Calculated properties

Compound & Symmetry & Functional & Rigidity modulus [GPa] & Young modulus [GPa] \\
\hline
monoclinic ReRb$_{3}$O$_{5}$ & P2$_{1}$/c & r²SCAN & 8 & 22 \\
monoclinic Nb$_{3}$TiTe$_{3}$I$_{5}$ & Cm & r²SCAN+rVV10 & 18 & 45 \\
monoclinic Fe$_{2}$MnO$_{5}$ & Cc & r²SCAN+U & 95 & 246 \\
monoclinic V$_{2}$AgKTe$_{2}$O$_{12}$ & Cc & r²SCAN+U & 65 & 163 \\
monoclinic TaCu$_{2}$AgTeSe$_{3}$ & Cm & r²SCAN & 18 & 45 \\
monoclinic IrPt$_{2}$TeSe$_{5}$ & Pm & r²SCAN & 28 & 73 \\
Th2InN & P4/nmm & r²SCAN & 33 & 87 \\
monoclinic Si$_{3}$Te$_{5}$Se & P2$_{1}$/c & r²SCAN & 10 & 24 \\